DFT results

formula	functional	remark	nearest Ru neighbor distance in the transition-state geometry of the most favorable hop [angstrom]	height above the topmost atom of the clean surface at the saddle point of the lowest-barrier hop [angstrom]	Bader charge at the saddle point of the lowest-barrier hop [e]	abs(μ$_{spin}$) on the adatom (Hirshfeld, easiest-hop saddle) [μB]
a single Ru adatom on Ru(0001) with Mn in a quarter of its top layer	DFT (PBEsol)	the added element's arrangement is assumed	2.30	1.71	-0.15	0.22